Calculated properties

compound	space group	system	theory	remark	formation energy [eV]
C1 Se5 Y6	C2/m	neutral V_Se defect (site 2 of 3), 36-atom cell, chemical potentials of the pure elements	PET-OMat-S (machine-learned potential)	-	4.0
Co1 K3 N6 O12	Fm-3	neutral V_N defect, 44-atom cell, chemical potentials of the pure elements	HSE06 hybrid DFT	doubtful: it includes the strain energy of another functional's geometry	1.1
RuPt	P4/nmm	neutral Ru-on-Pt antisite, 36-atom cell, Ru-rich	PET-OMAD-S (machine-learned potential)	-	0.4
ordered Sc5Sb1.5As1.5	P-62m	neutral Sb_i defect, 32-atom cell, chemical potentials of the pure elements	HSE06 hybrid DFT	doubtful: it includes the strain energy of another functional's geometry	-1.6
Nb6FeRh	Pm-3	neutral Nb-on-Rh antisite, 32-atom cell, from the pure elements	r2SCAN meta-GGA	-	1.8
Ag1 Pd3 Se6	R3	neutral Se_Pd defect (site 2 of 3), 40-atom cell, chemical potentials of the pure elements	LAK	doubtful: it includes the strain energy of another functional's geometry	2.4
Ag1 Ca3 Mg2	P4/mmm	neutral V_Ca defect (13-fold site), 24-atom cell, chemical potentials of the pure elements	r2SCAN meta-GGA	-	1.0
As1 Bi1 O5 Sr1	P-1	neutral V_Sr defect, 32-atom cell, chemical potentials of the pure elements	r2SCAN meta-GGA	-	11.0
Ag1 Al8 Cu1 W2	P312	neutral V_W defect (next to 9 Al and 3 Cu), 36-atom cell, chemical potentials of the pure elements	vdW-DF2	doubtful: it includes the strain energy of another functional's geometry	0.7
Mo2 Nb1 Si8 W1	I4/mmm	neutral V_Si defect (next to 1 Mo, 2 Nb, 5 Si and 2 W), 24-atom cell, chemical potentials of the pure elements	WC	doubtful: it includes the strain energy of another functional's geometry	3.2
Al9 Nb1 Ti1 W1	Cm	neutral V_Al defect (next to 8 Al, 3 Ti and 1 W), 36-atom cell, chemical potentials of the pure elements	HSE06 hybrid DFT	doubtful: it includes the strain energy of another functional's geometry	2.4
Al6 Co5 Fe1	Cmmm	neutral B_i defect, 36-atom cell, chemical potentials of the pure elements	HSE06 hybrid DFT	doubtful: it includes the strain energy of another functional's geometry	3.4
Hf3Mn8Al	P3m1	neutral Hf vacancy (next to 4 Hf and 12 Mn), 36-atom cell, from the pure elements	DFT-LDA	doubtful: it includes the strain energy of another functional's geometry	4.4
Pt5Cu3	P1	neutral Pt-on-Cu antisite (site 1 of 3), 24-atom cell, Cu-rich	r2SCAN meta-GGA	-	0.5
E-phase TiNiSi	-	neutral Ni_Ti defect, 24-atom cell, chemical potentials of the pure elements	MACE-MPA-0 (machine-learned potential)	-	1.6
Al2 As3 In4 P3	Pmm2	neutral As_In defect (site 3 of 4), 24-atom cell, chemical potentials of the pure elements	DFT-LDA	doubtful: it includes the strain energy of another functional's geometry	1.7